Relaxed structures from a DFT study of Ni on Ga's site at the perfect basal screw dislocation in GaN (P63mc)

They can include metastable forms and reference structures, such as a clean host or a free molecule. Learned potentials proposed many of the starting structures, and made any amorphous part.

The defect in the dipole's cell (Ga287N288Ni, net moment 3 μB), relaxed in r2SCAN:
576
Lattice="16.6421 -15.5336 1.5917 16.5744 15.5336 -1.592 0 0 12.7345" pbc="T T T"
N 23.268 7.444 -0.683
Ga 10.365 8.083 -0.628
N 12.206 7.45 -0.475
Ga 21.431 8.092 -0.514
N 21.435 10.045 -0.494
Ga 12.209 10.671 -0.49
N 21.43 4.877 -0.403
Ga 12.22 5.499 -0.417
N 17.738 7.458 -0.407
Ga 15.897 8.091 -0.399
N 15.9 10.041 -0.402
Ga 17.738 10.681 -0.397
N 15.905 4.865 -0.313
Ga 17.741 5.508 -0.322
N 17.734 12.631 -0.323
Ga 15.895 13.267 -0.3
N 12.204 2.262 -0.183
Ga 21.404 2.927 -0.241
N 17.725 2.275 -0.134
Ga 15.893 2.915 -0.145
N 15.929 -0.318 0.138
Ga 17.758 0.328 0.113
N 21.451 -0.318 0.204
Ga 12.241 0.317 0.181
N 3.858 2.275 0.208
Ga 29.725 2.914 0.19
N 17.769 -2.903 0.324
Ga 15.93 -2.268 0.3
Ga 23.261 0.35 0.28
N 12.245 -2.92 0.391
Ga 21.464 -2.269 0.418
N 10.43 -0.325 0.378
N 25.994 2.261 0.358
Ga 10.413 -2.27 0.533
N 23.301 -2.89 0.626
Ga 7.609 2.903 0.562
N 7.613 4.853 0.611
Ga 26.048 5.485 0.633
N 10.404 -5.502 0.655
Ga 23.31 -4.846 0.653
N 27.012 -5.498 0.937
Ga 6.701 -4.849 0.94
Ga 24.201 8.085 0.887
N 6.69 -2.894 0.965
N 24.216 4.856 0.992
Ga 9.443 5.49 0.964
N 9.43 7.443 0.95
Ga 27.018 -2.26 1.052
Ga 24.206 2.908 1.054
N 20.5 7.462 1.093
Ga 13.134 8.087 1.123
N 13.137 10.036 1.108
Ga 20.504 10.68 1.114
N 28.851 -2.914 1.2
Ga 4.854 -2.271 1.175
N 27.033 -0.312 1.2
N 9.392 2.247 1.244
N 13.147 4.859 1.199
Ga 20.5 5.513 1.19
N 14.974 7.453 1.193
Ga 18.661 8.096 1.178
N 18.664 10.046 1.186
Ga 14.975 10.676 1.191
Ga 6.644 0.35 1.318
N 18.664 4.872 1.276
Ga 14.982 5.503 1.265
N 14.974 12.625 1.276
Ga 18.658 13.268 1.277
N 4.837 -0.319 1.39
Ga 28.847 0.32 1.407
N 20.469 2.275 1.39
Ga 13.136 2.912 1.399
Ga 18.646 2.922 1.436
N 32.534 -0.317 1.453
Ga 1.146 0.329 1.48
N 14.969 2.27 1.462
N 14.991 -13.262 1.722
N 18.687 -0.316 1.731
Ga 15 0.321 1.712
Ga 20.512 0.339 1.747
Ga 18.677 -12.612 1.751
N 13.176 -0.324 1.788
N 28.81 2.263 1.779
Ga 4.793 2.926 1.839
N 18.697 -10.661 1.912
Ga 15.013 -10.032 1.92
N 15.008 -2.91 1.907
Ga 18.693 -2.266 1.908
Ga 26.99 2.916 1.943
N 13.179 -10.675 1.989
Ga 20.534 -10.021 1.998
N 15.008 -8.081 1.993
Ga 18.694 -7.438 2.008
N 18.698 -5.488 1.999
Ga 15.009 -4.86 1.994
N 20.531 -2.901 2.01
Ga 13.17 -2.273 1.955
N 24.293 -0.309 2.021
Ga 9.445 0.318 1.961
N 6.589 2.242 2.025
N 20.534 -8.072 2.094
Ga 13.167 -7.45 2.061
N 13.171 -5.501 2.076
Ga 20.539 -4.854 2.071
N 9.463 -8.093 2.237
N 9.463 -2.907 2.167
Ga 24.248 -2.254 2.229
N 26.996 4.855 2.187
Ga 6.663 5.489 2.192
Ga 24.236 -7.447 2.3
N 24.243 -5.492 2.267
Ga 9.472 -4.858 2.259
N 7.634 -5.493 2.51
Ga 26.081 -4.854 2.515
Ga 7.64 -2.257 2.547
N 23.267 7.446 2.501
N 26.072 -2.902 2.604
N 10.388 4.85 2.597
Ga 23.269 5.493 2.592
Ga 10.365 8.083 2.555
N 12.206 7.45 2.708
Ga 21.43 8.093 2.67
N 21.435 10.046 2.69
Ga 12.21 10.669 2.694
N 3.921 -2.901 2.766
Ga 29.777 -2.271 2.818
N 7.687 -0.312 2.757
Ga 26.052 0.325 2.806
N 23.194 2.244 2.765
Ga 10.378 2.907 2.833
N 21.428 4.878 2.782
Ga 12.22 5.5 2.766
N 17.738 7.458 2.777
Ga 15.897 8.091 2.785
N 15.9 10.041 2.781
Ga 17.738 10.681 2.787
Ga 21.399 2.927 2.944
N 15.905 4.865 2.871
Ga 17.74 5.509 2.861
N 17.734 12.631 2.861
Ga 15.895 13.266 2.884
N 2.076 -0.315 3.046
N 29.782 -0.322 2.983
Ga 3.9 0.339 3.031
N 12.204 2.262 3.001
Ga 15.893 2.915 3.039
Ga 31.607 0.322 3.063
N 17.724 2.275 3.05
N 17.753 -13.259 3.32
Ga 15.92 -12.618 3.328
N 15.929 -0.318 3.321
Ga 17.757 0.328 3.297
N 21.446 -0.319 3.388
Ga 12.241 0.316 3.365
N 3.859 2.275 3.391
Ga 29.743 2.913 3.378
N 15.937 -10.669 3.499
Ga 17.773 -10.025 3.509
N 17.769 -2.903 3.508
Ga 15.93 -2.268 3.483
Ga 23.253 0.35 3.463
N 25.999 2.251 3.534
N 21.463 -10.657 3.591
Ga 12.252 -10.032 3.603
N 17.771 -8.075 3.593
Ga 15.931 -7.443 3.584
N 15.934 -5.493 3.587
Ga 17.772 -4.854 3.582
N 12.246 -2.919 3.574
Ga 21.462 -2.271 3.602
N 10.43 -0.325 3.562
N 12.24 -8.083 3.661
Ga 21.465 -7.442 3.701
N 21.47 -5.489 3.68
Ga 12.244 -4.867 3.673
Ga 10.413 -2.269 3.717
Ga 7.609 2.903 3.745
Ga 10.398 -7.452 3.814
N 10.404 -5.5 3.839
Ga 23.309 -4.848 3.837
N 23.299 -2.893 3.81
N 7.612 4.853 3.794
Ga 26.05 5.492 3.817
N 23.302 -8.09 3.871
N 27.012 -5.498 4.12
Ga 6.7 -4.848 4.123
N 6.69 -2.893 4.149
Ga 9.443 5.49 4.148
N 9.431 7.443 4.133
Ga 24.201 8.087 4.071
Ga 27.021 -2.267 4.238
Ga 24.217 2.905 4.226
N 24.22 4.854 4.172
N 20.5 7.462 4.277
Ga 13.134 8.086 4.307
N 13.138 10.034 4.291
Ga 20.504 10.68 4.298
N 28.853 -2.918 4.384
Ga 4.854 -2.271 4.359
N 27.037 -0.322 4.389
N 9.392 2.248 4.427
N 13.147 4.859 4.382
Ga 14.982 5.502 4.449
Ga 20.5 5.514 4.375
N 14.975 7.453 4.377
Ga 18.661 8.096 4.362
N 18.664 10.046 4.37
Ga 14.975 10.675 4.374
Ga 6.644 0.35 4.502
N 18.664 4.872 4.46
N 14.975 12.624 4.46
Ga 18.658 13.268 4.461
N 4.837 -0.319 4.574
N 32.535 -0.318 4.637
Ga 28.848 0.318 4.591
N 14.969 2.27 4.647
N 20.469 2.275 4.576
Ga 13.136 2.912 4.583
Ga 18.646 2.922 4.621
Ga 1.147 0.328 4.663
N 15.001 -13.263 4.907
Ga 18.677 -12.612 4.934
N 18.686 -0.316 4.915
Ga 15.001 0.321 4.896
Ga 20.51 0.339 4.931
N 13.176 -0.324 4.972
N 28.812 2.262 4.959
Ga 4.793 2.926 5.023
N 18.697 -10.661 5.095
Ga 15.015 -10.03 5.104
N 15.009 -2.909 5.091
Ga 13.171 -2.273 5.139
Ga 18.692 -2.266 5.092
Ga 9.445 0.318 5.144
Ga 26.987 2.909 5.129
N 13.18 -10.674 5.171
Ga 20.534 -10.021 5.182
N 15.008 -8.08 5.177
Ga 13.168 -7.447 5.246
Ga 18.694 -7.438 5.192
N 18.698 -5.488 5.183
Ga 15.009 -4.859 5.178
N 20.53 -2.902 5.194
N 24.294 -0.312 5.202
N 6.589 2.242 5.208
N 20.534 -8.072 5.278
N 13.172 -5.499 5.26
Ga 20.538 -4.854 5.255
N 9.464 -8.09 5.421
Ga 9.472 -4.857 5.443
N 9.463 -2.906 5.35
Ga 24.248 -2.257 5.412
N 26.996 4.851 5.367
Ga 6.663 5.489 5.376
Ga 24.235 -7.449 5.484
N 24.242 -5.494 5.451
N 7.634 -5.492 5.694
Ga 26.08 -4.857 5.699
Ga 7.64 -2.256 5.731
N 23.268 7.444 5.684
Ga 10.365 8.082 5.739
N 26.071 -2.907 5.788
N 10.388 4.85 5.78
Ga 23.272 5.49 5.774
N 7.687 -0.312 5.941
N 23.201 2.243 5.947
N 12.206 7.449 5.892
Ga 21.431 8.092 5.854
N 21.435 10.045 5.873
Ga 12.21 10.667 5.878
N 3.921 -2.901 5.95
Ga 29.779 -2.273 6.002
Ga 26.054 0.319 5.992
Ga 10.378 2.907 6.017
N 21.43 4.877 5.964
Ga 12.22 5.499 5.95
Ga 17.741 5.508 6.046
N 17.738 7.458 5.961
Ga 15.898 8.091 5.969
N 15.9 10.041 5.965
Ga 17.738 10.68 5.971
N 17.734 12.631 6.044
Ga 21.405 2.926 6.127
N 15.905 4.864 6.055
Ga 15.895 13.266 6.068
N 2.076 -0.315 6.23
N 29.784 -0.324 6.167
Ga 3.901 0.339 6.215
Ga 31.608 0.322 6.247
N 12.204 2.262 6.184
N 17.726 2.275 6.235
Ga 15.894 2.915 6.224
N 17.757 -13.259 6.504
Ga 15.925 -12.618 6.513
N 15.929 -0.318 6.505
Ga 12.241 0.316 6.549
Ga 17.757 0.328 6.482
N 21.447 -0.32 6.571
Ga 23.254 0.349 6.645
N 3.859 2.275 6.575
Ga 29.744 2.912 6.56
N 15.938 -10.669 6.683
Ga 17.773 -10.025 6.693
N 17.769 -2.903 6.692
Ga 15.93 -2.268 6.667
N 10.43 -0.325 6.746
N 26.003 2.247 6.72
N 21.463 -10.657 6.775
Ga 12.253 -10.033 6.787
N 12.24 -8.083 6.845
N 17.771 -8.075 6.777
Ga 15.931 -7.442 6.768
N 15.934 -5.492 6.771
Ga 17.773 -4.853 6.766
N 12.246 -2.919 6.758
Ga 21.462 -2.271 6.786
Ga 21.465 -7.442 6.885
N 21.469 -5.489 6.864
Ga 12.244 -4.866 6.857
Ga 10.413 -2.269 6.901
Ga 7.609 2.903 6.929
Ga 10.399 -7.45 6.998
N 10.404 -5.499 7.022
Ga 23.308 -4.849 7.021
N 23.298 -2.894 6.993
N 7.612 4.853 6.978
Ga 26.051 5.49 7
N 23.302 -8.09 7.055
N 27.012 -5.5 7.304
Ga 6.7 -4.848 7.307
N 6.69 -2.893 7.333
Ga 9.443 5.49 7.331
N 9.43 7.442 7.317
Ga 24.202 8.085 7.254
Ga 27.022 -2.273 7.421
Ga 24.223 2.903 7.411
N 24.222 4.853 7.355
Ga 4.854 -2.271 7.542
N 20.501 7.461 7.46
Ga 13.135 8.085 7.491
Ga 18.661 8.095 7.546
N 13.138 10.034 7.475
Ga 20.504 10.68 7.482
N 28.854 -2.92 7.567
N 27.039 -0.33 7.57
N 9.392 2.248 7.611
N 13.147 4.859 7.566
N 18.666 4.872 7.643
Ga 14.982 5.502 7.633
Ga 20.502 5.513 7.558
N 14.975 7.453 7.56
N 18.664 10.046 7.554
Ga 14.975 10.674 7.558
N 14.975 12.624 7.644
Ga 18.658 13.268 7.644
Ga 6.644 0.35 7.686
N 4.837 -0.319 7.758
N 32.535 -0.318 7.821
Ga 1.147 0.328 7.847
Ga 28.849 0.315 7.774
N 14.969 2.27 7.83
N 20.476 2.275 7.761
Ga 13.136 2.912 7.766
Ga 18.65 2.921 7.805
N 15.002 -13.264 8.09
Ga 18.678 -12.612 8.119
N 18.688 -0.315 8.099
Ga 15 0.321 8.079
Ga 20.513 0.339 8.116
N 28.814 2.26 8.141
N 13.176 -0.324 8.156
Ga 4.793 2.926 8.207
N 18.697 -10.661 8.279
Ga 15.015 -10.031 8.288
N 15.009 -2.909 8.275
Ga 13.17 -2.273 8.323
Ga 18.693 -2.266 8.276
Ga 9.445 0.318 8.328
Ga 26.994 2.909 8.316
N 13.18 -10.675 8.355
Ga 20.534 -10.021 8.366
N 15.009 -8.081 8.36
Ga 13.168 -7.448 8.429
Ga 18.695 -7.438 8.376
N 13.172 -5.499 8.444
N 18.698 -5.488 8.367
Ga 15.009 -4.859 8.361
Ga 20.539 -4.854 8.439
N 20.531 -2.901 8.379
N 24.292 -0.315 8.383
N 6.589 2.242 8.392
N 20.534 -8.072 8.462
N 9.463 -2.907 8.534
N 26.997 4.849 8.549
N 9.464 -8.091 8.603
N 24.242 -5.493 8.635
Ga 9.472 -4.858 8.627
Ga 24.247 -2.259 8.595
Ga 6.663 5.489 8.56
Ga 24.235 -7.449 8.668
N 7.634 -5.493 8.877
Ga 26.08 -4.858 8.883
Ga 7.64 -2.257 8.914
N 23.269 7.443 8.867
Ga 10.365 8.083 8.923
N 26.071 -2.908 8.972
N 10.388 4.85 8.964
Ga 23.274 5.489 8.958
Ga 21.432 8.092 9.037
N 3.921 -2.901 9.134
N 7.687 -0.312 9.125
N 23.216 2.248 9.14
N 21.432 4.877 9.149
Ga 12.22 5.499 9.134
N 12.206 7.45 9.076
N 17.738 7.458 9.144
N 15.9 10.041 9.149
N 21.436 10.045 9.057
Ga 12.21 10.667 9.061
Ga 29.779 -2.274 9.186
Ga 26.054 0.309 9.167
Ga 10.378 2.907 9.201
N 15.905 4.864 9.238
Ga 17.741 5.508 9.229
Ga 15.898 8.091 9.152
Ga 17.738 10.68 9.154
N 17.734 12.631 9.228
N 29.784 -0.326 9.35
Ga 21.413 2.927 9.313
Ga 15.895 13.266 9.252
N 2.076 -0.316 9.414
Ga 3.901 0.339 9.399
Ga 31.606 0.322 9.431
N 12.204 2.262 9.368
N 17.726 2.274 9.417
Ga 15.894 2.915 9.407
N 17.755 -13.259 9.689
Ga 15.924 -12.618 9.697
N 15.929 -0.318 9.689
Ga 12.24 0.317 9.732
Ga 17.758 0.328 9.665
Ga 29.736 2.913 9.745
N 21.451 -0.317 9.755
Ga 23.26 0.353 9.831
N 3.859 2.275 9.759
N 15.938 -10.669 9.866
Ga 17.773 -10.025 9.877
Ga 17.773 -4.853 9.95
N 12.246 -2.92 9.942
N 17.769 -2.903 9.875
Ga 15.93 -2.268 9.851
N 10.43 -0.325 9.929
N 26.003 2.235 9.893
N 21.463 -10.657 9.959
Ga 12.253 -10.034 9.971
N 12.24 -8.085 10.028
N 17.771 -8.075 9.96
Ga 15.931 -7.443 9.952
N 15.934 -5.493 9.955
N 21.47 -5.488 10.047
Ga 12.243 -4.867 10.041
Ga 21.464 -2.269 9.97
Ga 21.465 -7.441 10.069
Ga 10.413 -2.27 10.085
Ga 7.609 2.903 10.113
N 23.302 -8.09 10.239
Ga 10.398 -7.454 10.183
N 10.404 -5.501 10.206
Ga 23.309 -4.847 10.206
N 23.3 -2.891 10.179
N 7.613 4.853 10.162
Ga 26.055 5.475 10.188
Ga 24.204 8.082 10.437
N 27.012 -5.499 10.489
Ga 6.701 -4.849 10.491
N 6.69 -2.894 10.516
N 24.221 4.854 10.54
Ga 9.443 5.49 10.515
N 9.43 7.443 10.501
Ga 27.021 -2.273 10.605
Ga 24.237 2.907 10.615
N 20.5 7.461 10.643
Ga 4.854 -2.271 10.726
N 27.04 -0.331 10.75
N 13.147 4.859 10.75
Ga 20.502 5.513 10.741
N 14.975 7.453 10.744
Ga 13.134 8.086 10.675
Ga 18.661 8.095 10.729
N 13.137 10.035 10.66
N 18.664 10.046 10.737
Ga 14.975 10.675 10.742
Ga 20.504 10.68 10.665
N 28.854 -2.92 10.751
N 9.392 2.248 10.795
N 18.665 4.872 10.827
Ga 14.982 5.503 10.816
N 14.973 12.625 10.828
Ga 18.658 13.268 10.828
N 4.837 -0.319 10.941
Ga 6.644 0.35 10.869
N 20.473 2.275 10.941
Ga 13.136 2.912 10.95
N 32.534 -0.318 11.005
Ga 1.146 0.328 11.031
Ga 28.845 0.317 10.955
N 14.969 2.27 11.013
Ga 18.648 2.922 10.987
N 14.998 -13.264 11.274
Ga 18.677 -12.612 11.303
N 13.176 -0.324 11.339
N 18.688 -0.315 11.282
Ga 15 0.321 11.263
Ga 20.514 0.339 11.299
N 28.8 2.259 11.322
Ga 4.793 2.926 11.391
N 13.18 -10.676 11.538
N 18.697 -10.661 11.463
Ga 15.014 -10.032 11.472
Ga 20.534 -10.021 11.549
N 15.008 -8.081 11.544
Ga 15.009 -4.86 11.545
N 15.008 -2.91 11.458
Ga 13.17 -2.273 11.506
Ga 18.693 -2.266 11.459
Ga 9.445 0.318 11.512
Ni 26.969 2.889 11.499
N 20.534 -8.072 11.646
Ga 13.167 -7.451 11.614
Ga 18.695 -7.438 11.559
N 13.171 -5.501 11.628
N 18.698 -5.488 11.55
Ga 20.539 -4.853 11.623
N 20.531 -2.901 11.562
N 24.3 -0.304 11.567
N 6.589 2.242 11.576
N 9.463 -2.908 11.718
N 26.99 4.841 11.741
Ga 6.663 5.49 11.743
N 9.465 -8.098 11.787
N 24.242 -5.493 11.819
Ga 9.472 -4.858 11.811
Ga 24.252 -2.25 11.779
Ga 24.236 -7.448 11.852
N 7.634 -5.495 12.061
Ga 26.08 -4.856 12.067
Ga 7.64 -2.257 12.098
N 10.388 4.85 12.148
Ga 23.271 5.491 12.141
N 26.072 -2.906 12.157
N 3.921 -2.901 12.317
N 7.687 -0.313 12.308
Ga 26.068 0.344 12.338
N 23.201 2.245 12.316
Ga 29.777 -2.272 12.369
Ga 10.378 2.907 12.384
N 29.781 -0.322 12.534
N 2.076 -0.315 12.597
Ga 3.9 0.339 12.582
Ga 31.604 0.324 12.613
N 17.754 -13.259 12.872
Ga 15.921 -12.619 12.882
N 15.937 -10.669 13.05
N 21.463 -10.657 13.143
Ga 17.773 -10.025 13.06
N 17.771 -8.075 13.144
Ga 15.931 -7.443 13.136
N 15.934 -5.493 13.138
Ga 17.772 -4.854 13.133
Ga 12.246 -10.048 13.155
N 12.238 -8.091 13.212
N 21.47 -5.488 13.231
Ga 12.243 -4.867 13.224
Ga 21.466 -7.441 13.252
N 23.302 -8.09 13.422
Ga 10.398 -7.456 13.364
